First-principles data

[r2SCAN+D3(BJ)] In2GeS in Pmn21, at 3 GPa: computed band-gap energy = 0.00 eV
[HSE06] Co4Mg3Ge in P4/mmm, at 10 GPa: computed band-gap energy = 0.00 eV
[HSE06] CuTa₃Nb₂Ru₆ in P4mm, tetragonal: computed band-gap energy = 0.00 eV
[M06-SX] ZnNbVO₆ in Cm, monoclinic: computed band-gap energy = 4.61 eV
[BEEF-vdW] Pd₅CdSb in P4/mmm, tetragonal: computed band-gap energy = 0.00 eV
[r2SCAN] Mg₂IrO₄ in P2/m, monoclinic: computed band-gap energy = 0.00 eV
[HSE06] LaInHgS₃ in Cmcm, orthorhombic, -0.5% strain applied along the [100] axis: computed band-gap energy = 1.27 eV
[PBE0] NaIn₄I₅ in R3̄m, rhombohedral, under biaxial strain of +3.6% in the (0001) plane: computed band-gap energy = 2.77 eV